First-principles data

Compound, Space group, Case, Theory, Remark, Result, experiment
ordered AlSb0.5As0.5, "P-4m2, tetragonal", point defect As_{i}, r²SCAN+rVV10 with HSE06 band edges, -, number of singly occupied orbitals in the +2 charge state 1; number of singly occupied orbitals in the +1 charge state 0.00; number of singly occupied orbitals in the 0 charge state 1; number of singly occupied orbitals in the -1 charge state 0.00, -
BiScTe3, "R3m, rhombohedral", point defect Mg_{Sc}, DD-RSH-CAM, -, (0/−) charge transition level above the VBM 0.00 eV; (0/−) charge transition level below the CBM 1.24 eV, -
(100) AgCaMg surface, "Pnma, orthorhombic", "outermost layer Ca, subsurface Mg", r²SCAN, -, Δz of surface Ca (positive away from the slab center) -0.13 Å, -
Hf2NiAl8, P4/mmm, "(100) surface, ending in Hf2NiAl3 over 5 Al and, on the other side, ending in 5 Al over Hf2NiAl3", r²SCAN, -, mean E_surf 1.57 J m⁻²; average tensile surface stress (τ_11 + τ_22)/2 2.6 N/m, -
(121) ordered SrTe0.75Se0.25 surface, "P2/c, monoclinic", "outermost layer Sr4Te3Se, subsurface Sr4Te3Se", r²SCAN+rVV10, -, mean tensile surface stress (τ_11 + τ_22)/2 0.7 N/m, -
S3Sb2, "C2/m, monoclinic", "point defect V_{Sb}, 4i Wyckoff site with reduced coordinates (0.25, 0, 0.68)", r²SCAN+rVV10 with HSE06 band edges, further charges may be stable, (+/3−) charge transition level above the VBM 0.71 eV; (+/3−) charge transition level below the CBM 1.05 eV, -
Cu2HgSSe3Sn, "Cm, monoclinic", "point defect V_{S}, defect formation energy minimized over growth conditions", r²SCAN with HSE06 band edges, further charges may be stable, ΔH_f (E_F = E_VBM + E_g/2) 0.98 eV, -
CaAlF5, P21/c, "(10-4) surface, ending in 2 F over CaAlF", r²SCAN, -, theoretical surface electronic gap 7.70 eV, -
(110) SmTl surface, "Pm-3m, cubic", "outermost layer SmTl, subsurface SmTl", r²SCAN, -, surface formation energy 0.86 J m⁻², -
rock-salt MgO, -, H_{i}-Ga_{Mg} pair, PBE0, -, (2+/0) charge transition level above the VBM 4.50 eV; (0/2−) charge transition level above the VBM 6.62 eV, -
RbScO2, R-3m, "(0001) surface, ending in half a plane of Rb over O", r²SCAN, "The ionisation energy lies outside the usual range, so it may be wrong", Δz of surface Rb (positive away from the slab center) -0.29 Å, -
AlF5Sr, "P2_1/c, monoclinic", "point defect Si_{Al}, 4e site (0.3, 0.21, 0.66)", HSE, -, (+/−) charge transition level above the VBM 7.80 eV; (+/−) charge transition level below the CBM 2.02 eV, -
CuNbS3, "Pnma, orthorhombic", point defect V_{Nb}, HSE, -, (+/−) charge transition level above the VBM 0.67 eV; (+/−) charge transition level below the CBM 0.35 eV, -
(111) Ru2YZn20 surface, "Fd-3m, cubic", "outermost layer 3 Zn, subsurface RuZn3 and, on the other side, outermost layer Y, subsurface 3 Zn", r²SCAN, -, mean E_surf 1.37 J m⁻²; average tensile surface stress (τ_11 + τ_22)/2 1.0 N/m, -
(010) BaGa2Se4 surface, "Cccm, orthorhombic", "outermost layer half a plane of Ba, subsurface Se", r²SCAN+rVV10, -, Δz of surface Ba (positive away from the slab center) -0.51 Å, -
Nb15MoO41, C2, "(001) surface, ending in O over O and Nb", r²SCAN, -, work function φ 8.52 eV, -
hafnon (HfO4Si), -, H_{i}-P_{Si} pair, PBE0, the host may rearrange around P_Si–H_i(-6); some electrons of P_Si–H_i(-6) may be the host's own; P_Si–H_i(-6) may not be converged; some electrons of P_Si(-5) may be the host's own; P_Si(-5) may not be converged, "binding energy E_b ((P_{Si}–H_{i})^6- from P_{Si}^5- + H_{i}^-, energy released on pairing) -0.17 eV", -
CdCu2GeS3Te, "Cm, monoclinic", "point defect Mg_{Cu}, defect formation energy minimized over growth conditions", r²SCAN with HSE06 band edges, -, formation energy at the VBM for charge state +1 0.14 eV; formation energy at the VBM for charge state 0 1.33 eV, -
Pu2TeI2, R-3m, -, r²SCAN+rVV10, -, layer thickness d (between outermost atomic centres) 7.60 Å; single-layer strain on separation from the parent crystal 0.0 %; interlayer distance in the bulk crystal 10.90 Å; shortest interlayer contact 4.18 Å, -
(11-2) Gd5O12Ru2 surface, "C2/m, monoclinic", "outermost layer O, subsurface RuO4", r²SCAN, -, atom-projected moment m of the Ru atoms closest to the surface 1.31 μB; atom-projected moment m of the Gd atoms closest to the surface 6.83 μB, -
orthorhombic YF3, Pnma, "(001) surface, ending in 2 F over F", r²SCAN, -, surface formation energy 0.86 J m⁻², -
EuB6, Pm-3m, "(110) surface, ending in 2 B over 2 B", r²SCAN, -, work function φ 5.34 eV, EuB6 (Pm-3m): work function = 4.89 eV (298 K)
BiScO4, Cmmm, "(311) surface, ending in O over O and BiSc", r²SCAN, -, Δz of surface O (positive away from the slab center) 0.21 Å, -
Cs2HfF6, P-3m1, "(10-10) surface, ending in Cs over F, from the bulk band edges", HSE, -, conduction band minimum below the vacuum level -0.75 eV, -
HfTi2Pt4Sb4, I-42m, "(001) surface, ending in half a plane of Pt over Sb", r²SCAN, -, work function φ 4.33 eV, -
alpha-Bi2O11Ti4, -, -, r²SCAN, -, E_f -2.75 eV/atom, -
(0001) Ba3MgO9Ru2 surface, "P6_3/mmc, hexagonal", "outermost layer half a plane of Mg, subsurface 3 O", r²SCAN, -, surface formation energy 1.19 J m⁻², -
monazite-type AsBiO4, -, "point defect V_{Bi}, defect formation energy minimized over growth conditions", r²SCAN with HSE06 band edges, -, formation energy at the VBM for charge state +1 3.72 eV; formation energy at the VBM for charge state 0 5.69 eV; formation energy at the VBM for charge state -1 6.64 eV; formation energy at the VBM for charge state -2 7.70 eV; formation energy at the VBM for charge state -3 9.06 eV, -
diamond cubic Si, "Fd-3m, cubic", C_{Si}-Au_{Si} pair, HSE, -, (+/0) charge transition level above the VBM 0.25 eV; (+/0) charge transition level below the CBM 0.89 eV; (0/−) charge transition level above the VBM 0.61 eV; (0/−) charge transition level below the CBM 0.54 eV, -
α-As2Te3, -, "point defect Te_{As}, 4i Wyckoff site with reduced coordinates (0.12, 0, 0.44)", r²SCAN+rVV10 with HSE06 band edges, further charges may be stable, (+/−) charge transition level above the VBM 0.74 eV; (+/−) charge transition level below the CBM 0.02 eV, -
(10-10) NiAs-type AsTi surface, -, "outermost layer As, subsurface 2 Ti", r²SCAN, -, work function φ 4.69 eV, -
CaZr2TeO8, Cmmm, Nb on Zr's site, HSE, -, (+/−) charge transition level above the VBM 2.98 eV; (+/−) charge transition level below the CBM 0.96 eV, -